{"compound": "Sr2AuN(11-20) slab", "space_group": "#160", "system": "3.8 Å thin film", "method": "optB88-vdW", "electron affinity [eV]": 1.43}
{"compound": "SnGeTe2", "space_group": "Fdd2", "system": "(100) surface, 15.1 Å film", "method": "GGA-PBEsol", "electron affinity [eV]": 4.34}
{"compound": "Ca2LaSbO6(001) slab", "space_group": "#14", "system": "16.5 Å thin film", "method": "PBEsol+D3", "remark": "doubtful: the cells may differ in a second way, such as a distortion that only some of them made, so their differences needn't come from the stated change", "electron affinity [eV]": 0.90}
{"compound": "ordered Cd0.2Zn0.8S0.4Se0.6(11-20) slab", "space_group": "#160", "system": "6.0 Å thin film", "method": "GGA-PBEsol", "electron affinity [eV]": 3.82}